{"formula": "a-SiO2 surface, F surface density 4.1 nm⁻²", "case": "ligand transfer F* + Hacac → acac* + HF, which hands acac to a top Si atom (originally bonded to 3 O and 1 F), surface unit cell of 1.45 nm²", "xc": "HSE06-D3(BJ)//r2SCAN+rVV10", "remark": "r2SCAN+rVV10 missed its lab check on barriers; a higher saddle may lie on the way; one patch of a glass that a learned potential made", "activation energy from the adsorbed state [eV]": 1.17, "saddle-point energy relative to the separated reactants [eV]": 0.49, "reverse barrier height referenced to the adsorbed products [eV]": 0.23, "highest overall barrier between any state and a later state, with the desorption step counted [eV]": 1.17}